Simulation summary

* CdZnS₂, slab cut parallel to the (11-20) plane, thickness ≈ 8 Å, indices referred to the ordered cell: PBE+D3(BJ) calculated band-gap energy 2.4 eV
* Y₂Re₄SiGeC₂ (Amm2): PBEsol calculated density 11.20 g/cm³, mean nearest-neighbour (NN) spacing 2.195 Å, lattice parameter along the a axis 7.317 Å, b lattice parameter 3.935 Å, cell parameter along the c axis 10.79 Å, avg. distance from Si to its 6 NNs 2.464 Å
* Ta₂W₂CN₃ (P3m1): PBE density of states within about 0.2 eV of the Fermi energy 0.249 states/eV per atom
* SiCO₄ (Cc): PBE enthalpy of formation -1.7 eV per atom